Computed values

Task: estimate the RPBE//r²SCAN+rVV10 result for the reaction SiH4(g) → SiH3* + H* (dissociative adsorption) at the two atoms of one dimer (bare Ge and bare Ge) on clean Si(001)-2×1, with its top three layers of Ge (2.36 nm² cell) (remark: r2SCAN+rVV10 missed its lab check on barriers).
Answer: activation barrier (from the adsorbed state) 0.70 eV, transition-state energy (relative to the separated reactants) 0.89 eV, reverse barrier 1.63 eV and overall barrier (largest rise from any state to a later one) 0.89 eV

Task: estimate the RPBE//r²SCAN+rVV10 result for the ligand transfer F* + Zn(C2H5)2 → C2H5* + ZnF(C2H5), which hands C2H5 to the added Zr atom (originally bonded to 6 F) on β-ZrF<sub>4</sub>(100) with one additional formula unit of ZrF<sub>4</sub> (1.54 nm² supercell) (remark: r2SCAN+rVV10 missed its lab check on barriers; a lower path may exist).
Answer: activation barrier (from the adsorbed state) 0.53 eV, transition-state energy (relative to the separated reactants) 0.87 eV and reverse barrier (from the adsorbed products) 0.18 eV

Q: What does HSE06-D3(BJ)//r²SCAN+rVV10 with a ωB97M-V cluster correction give for the etch step (*O)Si(OH)3 + H2O(g) → *OH + Si(OH)4(g) (H2O breaking the last Si-O back bond, with a neighbouring group of the surface as the proton's relay; once the site has reacted with 2 H2O) on α-quartz SiO<sub>2</sub> (10-10) slab, vicinal silanol coverage 7.6 nm⁻² (cell area 1.31 nm²) (remark: r2SCAN+rVV10 missed its lab check on barriers)?
A: The activation barrier (from the adsorbed state) is 2.08 eV, the transition-state energy (relative to the separated reactants) is 1.32 eV and the reverse barrier (from the adsorbed products) is 1.57 eV.

Task: estimate the RPBE//r²SCAN+rVV10 result for the reaction AlMe2* → AlMe* + Me* (further dissociation; following AlMe3 → AlMe2* + Me*; the grafted Al is bonded to two O and one Zn of the surface) on wurtzite-structured ZnO(10-10) with no adsorbates (1.34 nm² supercell) (remark: not checked against measurements).
Answer: activation barrier 0.19 eV and reverse barrier 0.34 eV